DFT results

Ga4Al2N5As (space group #8) / BLYP (remark: doubtful) / mean density of states in a window of roughly ±0.4 eV centred on E_F: 0.038 states/eV per atom
Fe4RhPd3 (space group P4/mmm) / r²SCAN / magnetic moment per atom: 1.86 μB per atom
C12H14N4O6Zn (space group P-1), at 0.5 GPa / SG4 / calculated smallest direct gap: 2.367 eV
Ti5Sn (space group #65) / LDA (remark: doubtful: it includes the strain energy of another functional's geometry) / formation energy per atom: -0.20 eV/atom
ordered Cd0.75Zn0.25S0.5Te0.5 (space group #25) / PET-MAD-S 1.6 (machine-learned potential) / G_Hill: 17.63 GPa / E_VRH: 47.27 GPa / ν_VRH: 0.341 / polycrystalline longitudinal sound velocity: 3.716 km/s / v_t (polycrystal): 1.825 km/s / θ_D^el: 200.2 K
PdHF6 (space group #12), +0.75% biaxial strain in the (001) plane / optB88-vdW (remark: doubtful: the average over energy may be far from the value at the Fermi level itself, and can even change the other way) / mean density of states in a window of roughly ±0.2 eV centred on E_F: 0.765 states/eV per atom
W5VN6 (space group P3m1) / rVV10 (remark: doubtful: it includes the strain energy of another functional's geometry) / formation energy per atom: -0.24 eV/atom
Na4SrTe2F2 (space group #123), at 4 GPa / optB88-vdW (remark: doubtful: the gap is so narrow that the bands may be crossed or inverted) / calculated smallest direct gap: 0.199 eV